{"compound": "clean (100) surface of silicon with p(2×2) ordering of buckled dimers", "system": "P atom (bonded to 2 Si of the surface) of reacted PCl3 (split into P (on Si) and 3 × Cl (on Si)), coverage 0.85 per nm²", "method": "r2SCAN+rVV10", "remark": "other products may be lower", "shortest P(adsorbate)–Si(surface) bond length [Å]": 2.13, "distance from P to the farthest surface Si atom bonded to it [Å]": 2.21, "Δz above the uppermost heavy atom of the adsorbate-free surface [Å]": 1.1}